First-principles data

| Crystal | Space group | System | Method | Remark | Result |
|---|---|---|---|---|---|
| Sn3Zn2HgP6 | P-4m2, No. 115 | - | DFT (PBEsol) | - | calculated gap between filled and empty levels 0.000 eV |
| CsKPdBr4 | Pmmm | neutral Pd vacancy, 28-atom cell | B3LYP | - | calculated gap between filled and empty levels 2.170 eV; net spin moment of the cell 2 μB; largest spin moment on one atom 0.357 μB |
| Hf4SSe6Te | Pm, No. 6 | neutral Se vacancy (site 2 of 6), 24-atom cell | PBE+D3(BJ) | doubtful: the moment doesn't fit the electron count, so bands are partly filled on this k-mesh | calculated gap between filled and empty levels 0.000 eV |
| Si2GeSn | P-4m2, No. 115 | - | DFT (PBEsol) | - | calculated gap between filled and empty levels 0.135 eV |